First-principles data

At the HSE06 ΔSCF on r2SCAN geometries level, Mg on Ga's site next to Si on Ga's site in β-Ga2O3 in C2/m (charge 0, on the Ga site with 6 O at 1.94 to 2.07 Å and the Ga site with 4 O at 1.84 to 1.87 Å, atom: O with 1 Si at 1.63 Å, 1 Ga at 1.87 Å and 1 Mg at 2.09 Å, 1.6 Å from the defect) (remark: such values missed their lab check) shows an O 1s core-level shift relative to the same site in the perfect crystal of 0.55 eV and an O 1s core-level shift with respect to the site-averaged pristine bulk value of 0.68 eV.
According to PBEsol ΔSCF on r2SCAN geometries, a Ge atom occupying an Y lattice site complexed with H in an interstitial position in cubic yttrium(III) oxide (charge 0, on the Y site with 6 O at 2.28 Å, atom: O with 3 Y at 2.14 to 2.25 Å, 2.7 Å from the defect) (remark: such values missed their lab check) has an O 1s core-level shift relative to the perfect crystal of -0.63 eV.
According to HSE06 ΔSCF on r2SCAN geometries, an O atom (neighbours Ga at 1.86 Å (which has 4 O), Zn at 1.89 Å (4 O), In at 2.15 Å (6 O)) in amorphous InGaZnO_x (In/Ga/Zn molar ratio 2/1/3) (defect-free, quenched sample 6) (remark: not checked against measurements; a learned potential made the glass) has a ΔE_B(O 1s) with respect to the pristine-film O average of 0.38 eV.
According to PBEsol ΔSCF on HSE06 geometries, an O atom (bonded to 1 S at 1.71 Å, 1 Al at 1.84 Å and 1 In at 2.15 Å; bonded to the added S; at the interface) at an O vacancy with added S (charge +2; 0.7 Å into the amorphous InGaZnO4 from the interface) in a stack of amorphous Al2O3 on amorphous InGaZnO4 (remark: atoms' shifts narrowly missed their lab check; one small model of the interface; includes a wider rearrangement of the stack; atoms move off their sites) has a ΔBE (O 1s, same atom, with defect minus without) of 2.20 eV, an O 1s ΔBE, initial-state part (with defect minus without, same atom) of 1.91 eV and a ΔE_B^final(O 1s), screening term only, vs. the same atom without the defect of 0.29 eV.
According to r2SCAN ΔSCF on r2SCAN+rVV10 geometries, an O atom (in C2H7O3Si; bonded to C and Si; accepting an H bond from O) of the adsorbed product of the step O-Si(OMe)3* + H2O → O-Si(OH)(OMe)2* + MeOH (earlier: Si(OMe)4 binds at O-H and loses OMe as MeOH) on OH-terminated amorphous SiO2 (4.1 OH nm⁻²) (coverage 0.69 per nm²) (remark: not checked against measurements; one small patch, and a learned potential made the glass; the surface is metastable, as it has a lower form; the product may have lower forms) has a core-level O 1s binding-energy shift (relative to O bonded to C and Si in gaseous Si(OMe)4) of 0.35 eV, an initial-state part of the O 1s shift (relative to O bonded to C and Si in gaseous Si(OMe)4) of 1.07 eV and a final-state (screening) part of the O 1s shift (relative to O bonded to C and Si in gaseous Si(OMe)4) of -0.72 eV.
At the HSE06 ΔSCF level, an O atom (bonded to 3 Al at 1.77 to 1.83 Å; 2.3 Å from the defect's centre; 3.7 Å into the amorphous Al2O3 from the interface) at an O vacancy (charge 0; 3.1 Å into the amorphous Al2O3 from the interface) in a stack of amorphous HfO2 on amorphous Al2O3 (remark: atoms' shifts narrowly missed their lab check; one small model of the interface) shows an O 1s BE shift (reference: mean peak position inside the amorphous Al2O3, defect absent) of 0.15 eV.
At the PBEsol ΔSCF on r2SCAN geometries level, Ga on Al's site next to Si on Al's site in α-Al2O3 in R-3c (charge -1, atom: O with 1 Si at 1.79 Å and 2 Al at 1.82 to 1.86 Å, 1.8 Å from the defect) (remark: such values missed their lab check) shows an O 1s core-level shift relative to the perfect crystal of -0.65 eV.
According to LAK ΔSCF on r2SCAN geometries, an O atom (neighbours In at 2.08 Å (which has 5 O), In at 2.12 Å (5 O), In at 2.15 Å (6 O); 3.88 Å from the defect) at an O vacancy (charge 0; the missing O was bonded to 3 In; nearest metals In at 1.6 Å, In at 1.7 Å, In at 2.0 Å and In at 3.8 Å) in amorphous In-Zn oxide (In:Zn = 5:1) (remark: not checked against measurements; a learned potential made the glass) has a ΔE_B(O 1s) with respect to the pristine-film O average of -0.73 eV.
According to PBEsol ΔSCF on HSE06 geometries, an O atom (bonded to 1 Zr at 1.91 Å and 1 Hf at 1.95 Å with an angle of 154°; 2.2 Å from the defect's centre; 0.8 Å into the orthorhombic Hf0.5Zr0.5O2 from the interface) at an O vacancy (charge +2; 3.0 Å into the orthorhombic Hf0.5Zr0.5O2 from the interface) in a stack of o-Hf0.5Zr0.5O2(100) on a-SiO2 (remark: atoms' shifts narrowly missed their lab check; one small model of the interface; the alloy is an ordered stand-in) has a ΔBE (O 1s, same atom, with defect minus without) of 0.34 eV, an O 1s ΔBE, initial-state part (with defect minus without, same atom) of 0.33 eV and a ΔE_B^final(O 1s), screening term only, vs. the same atom without the defect of 0.01 eV.
At the r2SCAN ΔSCF on r2SCAN+rVV10 geometries level, an O atom (in C5H7O2; bonded to C, and to Hf of the surface; one of 2 alike) of reacted acetylacetone (enol) (split into C5H7O2 (on Hf) and H (on O)) on bare amorphous HfO2 (coverage 0.84 per nm²) (remark: not checked against measurements; one small patch, and a learned potential made the glass; other products may be lower) shows a core-level shift (CLS) of O 1s with respect to O bound to C in the free acetylacetone molecule of 0.40 eV, an initial-state part of the O 1s shift (relative to O bonded to C in gaseous Hacac) of 1.69 eV and a final-state part of the O 1s core-level shift relative to O bonded to C in gas-phase Hacac of -1.29 eV.
At the LAK ΔSCF on r2SCAN geometries level, an O atom (neighbours Ga at 1.87 Å (which has 4 O), Zn at 1.88 Å (3 O), In at 2.07 Å (5 O); 3.83 Å from the defect) at an O vacancy (charge 0; the missing O was bonded to 2 In, 1 Ga and 1 Zn; nearest metals In at 1.8 Å, Zn at 1.9 Å, In at 2.3 Å, Zn at 3.2 Å and Ga at 3.2 Å) in amorphous InGaZnO_x (In/Ga/Zn molar ratio 1/3/2) (remark: not checked against measurements; a learned potential made the glass; includes a lasting rearrangement of the glass) shows a ΔE_B(O 1s) with respect to the pristine-film O average of -0.36 eV.
At the LAK ΔSCF on r2SCAN geometries level, an O atom (of a hydroxyl; neighbours Zn at 2.08 Å (which has 4 O), In at 2.15 Å (6 O), In at 2.32 Å (6 O); H at 0.999 Å; 1.0 Å from the defect) at interstitial H (charge +1; as a hydroxyl; nearest metals In at 2.5 Å, Zn at 2.5 Å, Zn at 2.8 Å, In at 2.9 Å and In at 3.0 Å) in amorphous InGaZnO_x (In/Ga/Zn molar ratio 3/2/1) (remark: a learned potential made the glass; without the cell's charged background, about 0.2 eV higher per unit of positive charge) shows a ΔE_B(O 1s) with respect to the pristine-film O average of 1.42 eV.
At the PBEsol ΔSCF on r2SCAN+rVV10 geometries level, an O atom (bonded to H and C, and to Mg of the surface; donating an H bond to O) of intact adsorbed iPrOH on pristine MgO (100) facet (coverage 0.71 per nm²) (remark: not checked against measurements) shows a core-level O 1s binding-energy shift relative to O bonded to H and C in gaseous iPrOH of -1.41 eV.
According to RPBE ΔSCF on r2SCAN+rVV10 geometries, an O atom (in C4H10O3P; bonded to H and P; donating an H bond to O) of reacted BuPO3H2 (split into C4H10O3P (on Mo) and H (on O)) on Mo(110)-(2×1)-O (θ = 1/2, 3-fold hollow sites) (coverage 0.55 per nm²) (remark: not checked against measurements; other products may be lower) has a core-level O 1s binding-energy shift (relative to O bonded to H and P in gaseous BuPO3H2, after adding the adsorbate-free surface's work function) of -1.06 eV.
According to RPBE ΔSCF on r2SCAN+rVV10 geometries, an O atom (bonded to N) of intact adsorbed Co(CO)3(NO) on adsorbate-free Ir(111) (coverage 0.98 per nm²) (remark: not checked against measurements; at best metastable, as a reacted form is lower; a charge-transfer final state, so the main line may lie higher) has an O 1s BE shift (after adding the work function of the surface without adsorbates, reference: O attached to N in Co(CO)3(NO) vapor) of -2.00 eV.
At the r2SCAN ΔSCF level, an O atom (bonded to 2 W at 2.04 to 2.11 Å and 1 Hf at 2.05 Å; 3.6 Å from the defect's centre; 1.6 Å into the monoclinic HfO2(010) from the electrode's outer plane) at H on O's site (1.8 Å into the monoclinic HfO2(010) from the electrode's outer plane) in a stack of W(110)/m-HfO2(010)/W(110) stack with 5.6 extra O atoms per nm² (remark: atoms' shifts narrowly missed their lab check; one small model of the interface; includes a wider rearrangement of the stack) shows a ΔBE (O 1s, same atom, with defect minus without) of -1.07 eV.